When a Pd-for-Ga substitution (Pd_Ga) in ordered Ga0.25Al0.75P (space group P-43m, no. 215) (ordered alloy) is calculated with r²SCAN, the nearest-neighbor Pd-P distance (charge state +2) is 2.35 angstrom, the distance of the Pd atom from the lattice site, charge +2 is 0.06 angstrom, the nearest-neighbor Pd-P distance (charge state -2) is 2.37 angstrom and the distance of the Pd atom from the lattice site, charge -2 is 0.02 angstrom.

We ran DD-RSH-CAM on Pd on Al's site in Ga3AlP4 (space group P-43m) (an ordered alloy) and found that its nearest-neighbor Pd-P distance (charge state +1) is 2.30 angstrom, its distance of the Pd atom from the lattice site, charge +1 is 0.25 angstrom, its nearest-neighbor Pd-P distance (charge state -1) is 2.35 angstrom, its distance of the Pd atom from the lattice site, charge -1 is 0.17 angstrom, its nearest-neighbor Pd-P distance (charge state -2) is 2.34 angstrom and its distance of the Pd atom from the lattice site, charge -2 is 0.01 angstrom.